Calculated properties

[r²SCAN ΔSCF on r²SCAN+rVV10 geometries] bare θ-TaN(0001), ending in Ta, surface Ta atom (bonded to 3 N, and to Cl of the adsorbate; level with the adsorbate-free surface's top heavy atom; one of 6 alike) beside reacted MoCl5 (split into Cl2Mo (on Ta) and 3 × Cl (on Ta)), adsorption density 1.12 nm⁻² (remark: its lab check passed, but had no case like this; the surface is metastable, as it has a lower form; its calibration, in a metal, may not carry over; other products may be lower): core-level Ta 4f7/2 binding energy (from the Fermi level, calibrated to one measured line) = 22.94 eV
[r²SCAN ΔSCF on r²SCAN+rVV10 geometries] pristine Ta(110), surface Ta atom (bonded to 10 Ta, and to B of the adsorbate; level with the adsorbate-free surface's top heavy atom; Ta-Ta 2.73 to 3.39 Å, Ta-adsorbate B 2.26 Å) beside reacted BCl3 (split into BCl (on Ta) and 2 × Cl (on Ta)), adsorption density 0.81 nm⁻² (remark: its lab check passed, but had no case like this; other products may be lower): core-level Ta 4f7/2 binding energy (from the Fermi level, calibrated to one measured line) = 21.65 eV, core-level Ta 4f7/2 binding-energy shift (relative to the substrate's own line) = 0.09 eV, initial-state part of the Ta 4f7/2 shift (relative to the substrate's own line) = 0.10 eV, final-state (screening) part of the Ta 4f7/2 shift (relative to the substrate's own line) = -0.01 eV